Calculated properties

Q: What does r2SCAN+rVV10 give for Tl2DyHoSe4 in P2/m?
A: The formation energy is -1.61 eV/atom.

Task: estimate the r2SCAN+U+rVV10 result for RbFeBr3 in P-1.
Answer: formation energy -1.29 eV/atom

Q: What does r2SCAN give for La8GaSn2 in C2/m?
A: The formation energy is -0.50 eV/atom.

Task: estimate the r2SCAN result for MgZnW2N4 in P-3m1.
Answer: formation energy -0.74 eV/atom

Task: estimate the r2SCAN+rVV10 result for C12H14Cl2O5S in P-1.
Answer: formation energy -0.37 eV/atom

Q: What does r2SCAN give for Ca3Zn2In in P4/mmm?
A: The formation energy is -0.35 eV/atom.

Task: estimate the r2SCAN result for Ni2ZnAl2 in P4/mbm.
Answer: formation energy -0.45 eV/atom

Task: estimate the r2SCAN result for LiLa2US6 in P21/c.
Answer: formation energy -2.08 eV/atom

Task: estimate the r2SCAN result for NbNi15Sn4 in P4/mmm.
Answer: formation energy -0.17 eV/atom

Q: What does r2SCAN give for PdPt15Zn4 in P4/mmm?
A: The formation energy is -0.31 eV/atom.

Q: What does r2SCAN+rVV10 give for Ge7F16 in Cc?
A: The formation energy is -2.31 eV/atom.

Q: What does r2SCAN+U give for CuCoTeO6 in Pc?
A: The formation energy is -1.02 eV/atom.

Task: estimate the r2SCAN result for ScCo4Ga8 in I4/mmm.
Answer: formation energy -0.27 eV/atom

Q: What does r2SCAN give for La5Ni2Ag in I4/mcm?
A: The formation energy is -0.20 eV/atom.

Q: What does r2SCAN give for Sc4Ta2Ga3C3 in C2/c?
A: The formation energy is -0.73 eV/atom.

Task: estimate the r2SCAN result for NaF2 in Immm.
Answer: formation energy -1.98 eV/atom